Computed values

rhombohedral V$_{2}$Te$_{3}$ (R$\bar{3}$), +1% (0001) biaxial strain by optB86b-vdW -> magnetic moment 0.81 μB per atom